1. AlCdSbSe [#160], -3% biaxial (0001) strain at constant perpendicular cell length: MACE-MPA-0+D3(BJ) (machine-learned potential) strain energy per atom 19.61 meV per atom, ⟨σ∥⟩ (tension positive) -3.997 GPa